First-principles data

the gas-phase dissociative ionization e⁻ + BCl(NMe3) → BCl + NMe3⁺ + 2 e⁻ was studied in CCSD(T)//ωB97X-D3(BJ) (remark: not checked against measurements), where its thermochemical threshold at 0 K equals 8.36 eV.
the gas-phase dissociative ionization e⁻ + HfMeF3 → HfF3⁺ + CH3 + 2 e⁻ was studied in r²SCAN-D4//ωB97X-D3(BJ) (remark: not checked against measurements), where its thermochemical threshold at 0 K equals 11.29 eV.
Within TASK on r²SCAN geometries, 4H-SiC:P (P63mc, [P] = 1.0×10²¹ cm⁻³, 2.08% of Si sites) (periodic array of neutral dopants, site beside 4 C (quasi-cubic), at the undoped r2SCAN lattice, site symmetry 3m, no spin-orbit coupling) (remark: not checked against measurements; another form is close in energy, and other methods may prefer it) is found to have a ΔE of the lowest split CBM level (doped minus undoped) of -0.108 eV, a spectral weight of the lowest sublevel of the split CBM of 33 %, a change in energy on doping of the second-lowest level arising from the conduction band edge splitting of -0.053 eV and a CB-edge spectral weight in the 2nd-lowest split level of 64 %.
Within r²SCAN, a pair made of H at an interstitial site and B at a substitutional site (H<sub>i</sub>–B<sub>Ge</sub>) in germanium-I (at the measured lattice, charge 0, C3v symmetry, local vibrational mode: the 4th highest of 4, a bend or wag of H across its bond to B, 2-fold degenerate) is found to have a mode kinetic energy fraction on the defect H of 0.89 and a mode kinetic energy fraction on the defect B of 0.07.
the gas-phase proton-transfer reaction SiH<sub>2</sub>I<sub>2</sub> + HCOOH → SiH<sub>2</sub>IOCHO + HI was studied in CCSD(T)//ωB97X-D3(BJ), where its heat of reaction ΔH at 298 K equals -9.2 kJ mol⁻¹.
Within PBE0-D3(BJ)/SMD//B3LYP-D4, the aqueous cleavage of the Si-O bond of Si(CH3)3-OSi(OH)3 (a cluster model of a silylated oxide or low-k film) by HF with acetic acid (3 further explicit waters, etchant at 1 mol/L, its parts already together, associative path) (remark: this method missed its lab check; the change with temperature is unreliable) is found to have a log₁₀(k<sub>TST</sub>/s⁻¹) per bond (80 °C, [preassociated etchant] = 1 M) of -2.7.
interstitial C at the coincidence interface of C54 TiSi2(001) with Ru(0001) (one solute atom per 0.79 nm², matched at 1:3 surface cells, rotated by 29.9°, Ru strained by 2% and 1.4%, with a the shortest axis and c the longest) was studied in GGA-PBEsol (remark: the same calculation in r2SCAN missed its lab check; an idealized interface, with no sites tried inside the Ru; the conductor would break within itself first), where its Rice-Wang change in work of separation per solute atom, solute on the Ru fracture surface (negative if embrittling) equals -1.32 eV.
an O vacancy near the interface of orthorhombic Hf0.5Zr0.5O2(100) on amorphous SiO2 (4.5 Å into the orthorhombic Hf0.5Zr0.5O2 from interface 2, at a site bonded to 1 Hf + 2 Zr, Fermi level at the VBM of orthorhombic Hf0.5Zr0.5O2, against O2 molecules) was studied in HISS (remark: one site in one model; not checked against measurements), where its E^f (q = +2) equals -2.07 eV, its E^f (q = +1) equals 2.24 eV, its E^f (q = 0) equals 6.93 eV, its E^f (q = -1) equals 12.79 eV and its E^f (q = -2) equals 18.72 eV.
The reaction HfCp(NMe2)3 → C11H22HfN3* + H* (by C-H scission; HfCp(NMe2)3 = (cyclopentadienyl)tris(dimethylamido)hafnium) at a full inhibitor layer of iodoethane (bound by EtI → C2H5* + I*; 2.7 per nm²) on bare Cu(111) surface (1.48 nm² cell, gas at 10 Pa) was studied in transition-state theory on r²SCAN+rVV10 (remark: not checked against measurements; an unconfirmed saddle; the inhibitors move aside, over an unknown barrier; with estimated vibrations), where its activation energy for reaction out of the adsorbed state from the Arrhenius equation at 250 °C equals 0.71 eV, its log10 of the forward prefactor in s⁻¹ at 250 °C, with the adsorbed state as the initial state equals 12.7, its log10 of the first-order rate constant for reaction of the adsorbed species, in s⁻¹, at 250 °C equals 5.9 and its log10 of the reactive sticking coefficient at 250 °C equals -6.4.
Within HSE, regular O atom near the a-HfO<sub>2</sub>/a-InGaZnO<sub>4</sub> interface (3.3 Å into the amorphous HfO2 from interface 2, total charge +1, reaction: O-H → H on another O, sought towards the channel's middle) (remark: one path at one site in one model; the reactants have a lower arrangement; the products have a lower arrangement; not checked against measurements) is found to have a reaction energy of -0.10 eV.
Within HSE06 on r²SCAN geometries, an O atom (bonded to 1 In, 1 Ga and 2 Zn; 3.02 Å from the defect) at an O vacancy (charge 0; the missing O was bonded to 1 In and 3 Zn; nearest metals In at 1.6 Å, Zn at 1.8 Å, Zn at 2.2 Å, Zn at 2.6 Å and In at 3.2 Å) in amorphous-phase InGaZnO<sub>4</sub> (remark: such values missed their lab check; a learned potential made the glass; the sign means little, as η is near 1) is found to have a ¹⁷O quadrupolar coupling constant C_Q of 2.57 MHz.
The N self-interstitial (N<sub>i</sub>) in wurtzite aluminum nitride (charge 0, spin 1/2, about Cs symmetry, nucleus: N with 4 Al at 1.85 to 1.92 Å, 3.72 Å from the atom with the most spin, mean of 2 alike) was studied in r²SCAN on HSE06 geometries (remark: in a test radical the isotropic part was over 25% off the all-electron value), where its a<sub>iso</sub>(¹⁴N) equals 4.21 MHz and its ¹⁴N anisotropic hyperfine constant b (A∥ = a + 2b) equals 1.27 MHz.